Crystal; Case; Theory; Remark; Result
amorphous InGaZnO4 of low density (4.75 g/cm³); "Ga atom (neighbours O at 1.81, 1.81, 1.89 and 1.89 Å; nearest metal Ga at 3.05 Å), defect-free, quenched sample 8"; r2SCAN ΔSCF; "not checked against measurements; a learned potential made the glass"; Ga 2p core-level shift (CLS) from the mean Ga binding energy in the pristine film -0.07 eV
hydroxylated (101) surface of α-cristobalite SiO₂, 4.9 OH nm⁻², all single silanols; "reaction O-Hf(C5H5)(NMe2)2* + NH3 → O-Hf(C5H5)(NH2)(NMe2)* + HNMe2 (co-reactant's ligand exchange; following O-H* + HfCp(NMe2)3 → O-Hf(C5H5)(NMe2)2* + HNMe2; the grafted Hf is bonded to one O of the surface), in-plane supercell area 1.63 nm²"; r2SCAN+rVV10; other bonds change too; ZPE correction to the reaction energy, separated reactants → separated products 0.03 eV